DFT results

Q: What does r²SCAN give for tetragonal UNi₂As₂ (No. 129)?
A: The mean Bader basin volume (U) is 20.4 Å³, the mean Bader basin volume (Ni) is 12.4 Å³ and the mean Bader basin volume (As) is 17.8 Å³.

Q: What does r²SCAN give for orthorhombic TbAuAl (No. 62)?
A: The field gradient Vzz (Al) is 1.66 ×10²¹ V/m², the field gradient's asymmetry (Al) is 0.27, the quadrupole coupling size (Al) is 5.87 MHz and the highest NQR line (Al) is 1.74 MHz.

Q: What does r²SCAN give for tetragonal Sr₃W₂N₆ (No. 139)?
A: The absorption of a small sphere in water (400 to 700 nm) is 6.9 μm²/μm³ and the absorption of a small sphere in water (700 to 1350 nm) is 2.4 μm²/μm³.

Task: estimate the r2SCAN+rVV10 result for triclinic C₆H₉ClN₂O₆P₂ (No. 2).
Answer: nearest neighbours (H–O) 1.01 Å, nearest neighbours (H–N) 1.02 Å, nearest neighbours (C–H) 1.08 Å, nearest neighbours (C–N) 1.34 Å, nearest neighbours (P–O) 1.50 Å and nearest neighbours (C–Cl) 1.70 Å

Task: estimate the r2SCAN+rVV10 result for FrPdTe (C2/m).
Answer: permittivity at 633 nm (ε1) 4.4 and permittivity at 633 nm (ε2) 2.3

Q: What does r²SCAN give for triclinic Nb₉Te₈ (No. 1)?
A: The mean Bader charge (Nb) is 0.73 e and the mean Bader charge (Te) is -0.82 e.

Q: What does r2SCAN+rVV10 shifted to the HSE06 gap give for orthorhombic NaSn(HPO₄)F (No. 62)?
A: The onset of direct absorption at 1 per μm is 5.21 eV, the computed onset above band gap is 0.68 eV, the onset of direct absorption at 10 per μm is 5.36 eV, the direct absorption at 589 nm is 0.00 per μm and the efficiency of an ideal solar cell 0.5 μm thick by direct absorption is 0.0 %.

Task: estimate the r²SCAN result for Sr2Au2Sn3 (Cmcm).
Answer: interband ε2 (3 eV) 12 and interband ε2 (5 eV) 5.7

Task: estimate the r2SCAN+rVV10 shifted to the HSE06 gap result for Zn(HSeO3)2·2H2O (P21/c).
Answer: refractive index at long wavelengths 1.74, electronic permittivity 3.02, refractive index at 589 nm 1.76, birefringence at long wavelengths 0.103, birefringence at 589 nm 0.112 and Abbe number 43

Q: What does r²SCAN give for orthorhombic GdCoOs (No. 74)?
A: The states at Fermi level with spin-orbit coupling is 0.54 per eV per atom.

Q: What does r²SCAN give for orthorhombic MgInGa (No. 38)?
A: The reflectance (450 nm) is 85 %, the reflectance (550 nm) is 85 %, the reflectance (633 nm) is 87 % and the reflectance (650 nm) is 87 %.

Q: What does r²SCAN give for tetragonal Au₃ZnSb₂ (No. 139)?
A: The reflectance (450 nm) is 76 %, the reflectance (550 nm) is 77 %, the reflectance (633 nm) is 80 % and the reflectance (650 nm) is 81 %.